DFT results

When Sb incorporated on the Zr sublattice (Sb_Zr) in monoclinic zirconium dioxide (defect charge of -1) is calculated with DFT (r2SCAN) (remark: such values missed their lab check, which had only other elements), the initial-state ΔBE(Zr 3d) vs. defect-free crystal (single atom at r = 3.3 Å from defect center) is -0.13 eV, the initial-state ΔBE(Zr 3d) vs. defect-free crystal (single atom at r = 3.4 Å from defect center) is -0.17 eV, the initial-state Zr 3d core-level binding-energy shift relative to the perfect crystal, averaged over 2 atoms 3.5 Å from the defect center is -0.21 eV, the initial-state Zr 3d core-level binding-energy shift relative to the perfect crystal, averaged over 2 atoms 3.6 Å from the defect center is -0.21 eV, the initial-state ΔBE(Zr 3d) vs. defect-free crystal (single atom at r = 3.7 Å from defect center) is -0.24 eV and the initial-state Zr 3d core-level binding-energy shift relative to the perfect crystal, averaged over 2 atoms 4.1 Å from the defect center is -0.24 eV.
We ran DFT (r2SCAN) on the vacancy-Ga pair (V_O–Ga_Hf) in monoclinic HZO (HfZrO4) [Pc, no. 7] (ferroelectric orthorhombic phase with alternating (001) planes of Hf and Zr, q = -1, at the O site neighboring 2 Hf at 2.04–2.14 Å and 1 Zr at 2.17 Å) (remark: such values missed their lab check, which had only other elements) and found that its initial-state ΔBE(Zr 3d) vs. defect-free crystal (single atom at r = 2.8 Å from defect center) is 0.00 eV, its initial-state ΔBE(Zr 3d) vs. defect-free crystal (single atom at r = 3.5 Å from defect center) is -0.27 eV and its initial-state ΔBE(Zr 3d) vs. defect-free crystal (single atom at r = 4.1 Å from defect center) is -0.31 eV.